V_O point defect at the 180° DW on (100) in o-Hf<sub>0.5</sub>Zr<sub>0.5</sub>O<sub>2</sub> (Pca2_1) (with the tetragonal pattern reversed and the polar layers in register, cations ordered in planes that alternate along c, charge +2, defect at (0.25, 0.75, 0.25) of the non-polar parent's cell, 3-fold O site, one defect per 51 Å² of wall, wall moving with oxygen crossing the cation plane) was studied in r²SCAN on r²SCAN+rVV10 geometries (remark: not checked against measurements; the wall slides freely from some places; the top may be too high, as the path runs back on itself; a well on the path isn't counted; uncorrected for its images' field, which can attract the wall), where its maximum cumulative energy rise as the domain wall passes the defect, easier direction equals 1.259 eV and its highest overall energy barrier for domain-wall motion past the defect in the harder direction equals 1.332 eV.
Within PBEsol on r²SCAN+rVV10 geometries, aluminum substituted for hafnium at the head-to-tail 90° domain wall on the (011) plane of HfO<sub>2</sub> (space group Pca2_1) (a twin that exchanges b and c, by the operation (a,c,b), charge -1, defect at (0.5, 0.5, 0) of the non-polar parent's cell, one defect per 74 Å² of wall, wall moving with oxygen staying in its cation tetrahedron) (remark: not checked against measurements; the periodic cell distorts the wall's potential step; the wall slides freely from some places; only estimated from the clean wall's barrier; uncorrected for its images' field, which can attract the wall) is found to have a maximum cumulative energy rise as the domain wall passes the defect, easier direction of 0.256 eV and a highest overall energy barrier for domain-wall motion past the defect in the harder direction of 0.285 eV.
Within LDA on r²SCAN+rVV10 geometries, La substituting for Zr paired with an O vacancy at the 180° domain wall on (100) in polar orthorhombic (Pca2₁) ZrO<sub>2</sub> (with the tetragonal pattern reversed and the polar layers in register, charge +1, defect at (0, 0, 0) and (0.25, -0.25, -0.25) of the non-polar parent's cell, 3-fold O site, one defect per 51 Å² of wall, wall moving with oxygen crossing the cation plane) (remark: not checked against measurements; the wall slides freely from some places; uncorrected for its images' field, which can attract the wall) is found to have a maximum cumulative energy rise as the domain wall passes the defect, easier direction of 0.963 eV and a highest overall energy barrier for domain-wall motion past the defect in the harder direction of 1.166 eV.
Y substituting for Hf paired with an O vacancy at the 180° domain wall on (100) in polar orthorhombic (Pca2₁) HfO<sub>2</sub> (with the tetragonal pattern kept and the polar layers in register, charge +1, defect at (0.5, 0, 0.5) and (0.25, -0.25, 0.25) of the non-polar parent's cell, 3-fold O site, one defect per 51 Å² of wall, wall moving with oxygen staying in its cation tetrahedron) was studied in r²SCAN on r²SCAN+rVV10 geometries (remark: not checked against measurements; the wall slides freely from some places; the fixed cell favours places midway through a step; depends on the cell's width; uncorrected for its images' field, which can attract the wall), where its maximum cumulative energy rise as the domain wall passes the defect, easier direction equals 0.805 eV and its highest overall energy barrier for domain-wall motion past the defect in the harder direction equals 1.054 eV.
Within r²SCAN+rVV10, Sr substituting for Hf paired with an O vacancy at the 180° domain wall on (010) in polar orthorhombic (Pca2₁) Hf<sub>0.5</sub>Zr<sub>0.5</sub>O<sub>2</sub> (with the tetragonal pattern kept and the polar layers in register, cations ordered in planes that alternate along c, charge 0, defect at (0, 0, 0) and (0.25, -0.25, 0.25) of the non-polar parent's cell, 3-fold O site, one defect per 53 Å² of wall, wall moving with oxygen staying in its cation tetrahedron) (remark: not checked against measurements; the defect partly reverses its neighbours; the defect changes its form as the wall passes; a layer can be half reversed, so the wall's places are only nominal; the wall slides freely from some places; a lower form on the path isn't counted; a well on the path isn't counted; an upper bound) is found to have a maximum cumulative energy rise as the domain wall passes the defect, easier direction of 0.638 eV and a highest overall energy barrier for domain-wall motion past the defect in the harder direction of 1.780 eV.
Ta in place of Hf paired with N in place of O at the 180° domain wall on (010) in polar orthorhombic (Pca21) Hf0.5Zr0.5O2 (with the tetragonal pattern kept and the polar layers in register, cations ordered in planes that alternate along c, charge 0, defect at (0, 0, 0) and (0.25, -0.25, 0.25) of the non-polar parent's cell, 3-fold O site, one defect per 53 Å² of wall, wall moving with oxygen staying in its cation tetrahedron) was studied in LDA on r²SCAN+rVV10 geometries (remark: not checked against measurements; the wall slides freely from some places), where its maximum cumulative energy rise as the domain wall passes the defect, easier direction equals 0.229 eV and its highest overall energy barrier for domain-wall motion past the defect in the harder direction equals 0.644 eV.
Al substituting for Hf paired with an O vacancy at the 180° domain wall on (010) in polar orthorhombic (Pca2₁) Hf<sub>0.5</sub>Zr<sub>0.5</sub>O<sub>2</sub> (with the tetragonal pattern reversed and the polar layers in register, which is locally Pbca, cations ordered in planes that alternate along c, charge +1, defect at (0, 0, 0) and (0.25, -0.25, -0.25) of the non-polar parent's cell, 3-fold O site, one defect per 53 Å² of wall, wall moving with oxygen crossing the cation plane) was studied in LDA on r²SCAN+rVV10 geometries (remark: not checked against measurements; a well on the path isn't counted; uncorrected for its images' field, which can attract the wall), where its maximum cumulative energy rise as the domain wall passes the defect, easier direction equals 0.936 eV and its highest overall energy barrier for domain-wall motion past the defect in the harder direction equals 1.691 eV.
Within r²SCAN on r²SCAN+rVV10 geometries, a complex of one aluminum vacancy and one oxygen atom substituting for nitrogen at the (21-30)-oriented 180° domain wall of wurtzite AlN (an IDB* with a kink every 2½ cells, whose step moves those kinks, charge -2, defect at (0.333, 0.667, 0) and (-0.333, 0.333, 0) of the non-polar parent's cell, one defect per 82 Å² of wall) (remark: not checked against measurements; uncorrected for its images' field, which can attract the wall) is found to have a maximum cumulative energy rise as the domain wall passes the defect, easier direction of 1.660 eV and a highest overall energy barrier for domain-wall motion past the defect in the harder direction of 1.759 eV.